Computed values

1. Al₂Ni₂PtRu, slab cut parallel to the (110) plane, approx. thickness 8 Å, Ge instead of the outermost Al: PBEsol work function 4.96 eV
2. Ni₂WTiSi₂ in P2₁/m, No. 11, (1 0 0)-oriented surface, 12.1 Å thin film: optB86b-vdW work function 3.25 eV
3. CoPt5 in Cmmm, (010) surface, 11.6 Å film: HSE06 work function 5.43 eV
4. Ga₄Sc₂La in Immm, No. 71, (1 0 0)-oriented surface, 8.1 Å thin film: vdW-DF-C09 work function 3.41 eV
5. Sc2Ir3Zn in P-3m1, (10-10) surface, 11.5 Å film: PBEsol work function 3.87 eV
6. Pd₂CeSi₂ in I4/mmm, No. 139, (1 0 0)-oriented surface, 8.3 Å thin film: r2SCAN (remark: doubtful) work function 3.98 eV
7. AgNiPt₂, slab cut parallel to the (112̄0) plane, approx. thickness 8 Å, Au instead of the outermost Ag: HSE06 (remark: doubtful) work function 4.74 eV
8. Ir₂FeW in I4/mmm, No. 139, (1 0 0)-oriented surface, 7.7 Å thin film: PBEsol work function 5.02 eV
9. NiPd₂RuGe₂ in P4₂/nmc, No. 137, (1 0 0)-oriented surface, 5.5 Å thin film: HSE06 work function 4.63 eV
10. Al₂NiTi in P4/mmm, No. 123, (1 1 0)-oriented surface, 8.0 Å thin film: MS1 work function 4.39 eV
11. AlCa₂Si, slab cut parallel to the (010) plane, around 11 Å in thickness, indices relative to the ordered structure's axes, outermost Ca exchanged for Sr: LDA work function 2.18 eV
12. Fe2CoPt in I-4m2, (100) surface, 7.2 Å film: HSE06 work function 4.21 eV
13. OsLi₂Cl₆ in R3̄, No. 148, ultrathin sheet, 1-layer-thick film: LDA work function 6.41 eV
14. IrNiSi in P4/nmm, (001) surface, 11.9 Å film: r²SCAN+rVV10 work function 5.28 eV
15. Al₃CuNi in R3m, No. 160, (112̄0)-oriented surface, 5.5 Å thin film: r2SCAN work function 4.40 eV
16. Al₃NiSc₃Si₂ in P6̄2m, No. 189, (101̄0)-oriented surface, 17.0 Å thin film: vdW-DF2 work function 3.71 eV
17. D019 trinickel aluminide, (101̄0)-oriented surface, 8.7 Å thin film: r2SCAN (remark: doubtful) work function 4.60 eV
18. Zn₅Ir₂La₅ in C2/m, No. 12, (1 0 0)-oriented surface, 5.7 Å thin film: HSE06 work function 2.60 eV
19. CuCaAs in P6̄m2, No. 187, (112̄0)-oriented surface, 8.1 Å thin film: PBEsol work function 3.62 eV
20. AlAuTa in P4/nmm, No. 129, (0 0 1)-oriented surface, 8.7 Å thin film: HSE12s (remark: doubtful) work function 4.43 eV
21. Sc₄AsSe₄ in I4/m, No. 87, (0 0 1)-oriented surface, 8.1 Å thin film: BEEF-vdW work function 3.99 eV
22. NiCo₃ in Pmmn, No. 59, (1 0 0)-oriented surface, 11.9 Å thin film: PBEsol work function 5.17 eV
23. RuCa₂Si₂ in C2/m, No. 12, (0 1 0)-oriented surface, 8.5 Å thin film: HSE06 work function 3.28 eV
24. Mg₂SeI₂, neutral missing Mg atom (VMg) in a sheet, periodic cell with 35 atoms: r2SCAN work function 6.53 eV
25. AlNiNO in P4/nmm, No. 129, (1 0 0)-oriented surface, 7.1 Å thin film: HSE06 work function 4.29 eV
26. Ir in R-3m, (10-11) surface, 11.7 Å film: HSE06 work function 5.48 eV [lab value: Ir (phase not stated): work function 5.4 eV (value at 0 K, vacuum thermionic emission)]
27. SnNi₂Pu₂ in P4/mbm, No. 127, (1 0 0)-oriented surface, 3.5 Å thin film: r2SCAN (remark: not the ground state) work function 2.71 eV
28. TaRb₂F₂Br₄ in C2/m, No. 12, (1 1 0)-oriented surface, 5.9 Å thin film: HSE03+SOC work function 3.78 eV
29. MoMnAs in F-43m, (110) surface, 7.9 Å film: PBEsol work function 4.45 eV
30. TiAlSiN in P6₃mc, No. 186, (101̄0)-oriented surface, 12.3 Å thin film: LDA (remark: doubtful: a label or description may not fit the structure that was computed) work function 3.77 eV
31. Pt₃RuY₄ in P4/mmm, No. 123, (1 1 0)-oriented surface, 12.1 Å thin film: HSE06 work function 3.37 eV
32. PdMg₃, slab cut parallel to the (112̄0) plane, ~12 Å thick: HISS work function 3.83 eV